DFT results

L12 YAl3 was studied in r2SCAN meta-GGA, where its net magnetic moment μ equals 0.00 μ_B/atom.
Within r2SCAN meta-GGA, Lu3Rh2In3 (space group P-62m, hexagonal) is found to have a net magnetic moment μ of 0.00 μ_B/atom.
CuGa3P2Se2 (space group P-4m2, tetragonal) was studied in r2SCAN meta-GGA, where its net magnetic moment μ equals 0.00 μ_B/atom.
Within r2SCAN meta-GGA, MgCd2S3 (space group Cmc2_1, orthorhombic) is found to have a net magnetic moment μ of 0.00 μ_B/atom.
graphite (C) (space group P6_3/mmc, hexagonal) was studied in r2SCAN+rVV10, where its net magnetic moment μ equals 0.00 μ_B/atom.
Within r2SCAN meta-GGA, TaNb (space group Cmmm) is found to have a net magnetic moment μ of 0.00 μ_B/atom.
SrCd4Sn2 (space group Cmmm, orthorhombic) was studied in r2SCAN meta-GGA, where its net magnetic moment μ equals 0.00 μ_B/atom.
Ba2MgO3 (space group P-3m1, trigonal) was studied in r2SCAN meta-GGA, where its net magnetic moment μ equals 0.00 μ_B/atom.
LiSnS2 (space group R-3m, rhombohedral) was studied in r2SCAN meta-GGA, where its net magnetic moment μ equals 0.00 μ_B/atom.
CaLaGa3 (space group Cmcm) was studied in r2SCAN meta-GGA, where its net magnetic moment μ equals 0.00 μ_B/atom.
HfZr5C5 (space group Cm, monoclinic) was studied in r2SCAN meta-GGA, where its net magnetic moment μ equals 0.00 μ_B/atom.
Co21Ga2B6 (space group Fm-3m, cubic) was studied in r2SCAN meta-GGA, where its net magnetic moment μ equals 0.90 μ_B/atom.
Within r2SCAN meta-GGA, Sc2FeC2 (space group C2/m, monoclinic) is found to have a net magnetic moment μ of 0.00 μ_B/atom.
Within r2SCAN meta-GGA, TiAs (space group P63/mmc) is found to have a net magnetic moment μ of 0.00 μ_B/atom.
CaHI (space group P4/nmm, tetragonal) was studied in r2SCAN+rVV10, where its net magnetic moment μ equals 0.00 μ_B/atom.
Ba2SrO3 (space group P-3m1, trigonal) was studied in r2SCAN meta-GGA, where its net magnetic moment μ equals 0.00 μ_B/atom.
CaLa2Bi2 (space group Pnma, orthorhombic) was studied in r2SCAN meta-GGA, where its net magnetic moment μ equals 0.37 μ_B/atom.
Within r2SCAN meta-GGA, Sr2PdSn6 (space group P-3m1, trigonal) is found to have a net magnetic moment μ of 0.00 μ_B/atom.
Mo2Ga2C (space group P63/mmc) was studied in r2SCAN meta-GGA, where its net magnetic moment μ equals 0.00 μ_B/atom.
Sc6Sn2O (space group Fm-3m) was studied in r2SCAN meta-GGA, where its net magnetic moment μ equals 0.50 μ_B/atom.
Sr2ScO3 (space group Immm, orthorhombic) was studied in r2SCAN meta-GGA, where its net magnetic moment μ equals 0.00 μ_B/atom.
Within r2SCAN meta-GGA, Zr5Ge3 (space group P63/mcm) is found to have a net magnetic moment μ of 0.00 μ_B/atom.
Within r2SCAN meta-GGA, ZrPtGa (space group P-62c, hexagonal) is found to have a net magnetic moment μ of 0.00 μ_B/atom.
Within r2SCAN meta-GGA, TiNb2C2 (space group C2/c, monoclinic) is found to have a net magnetic moment μ of 0.00 μ_B/atom.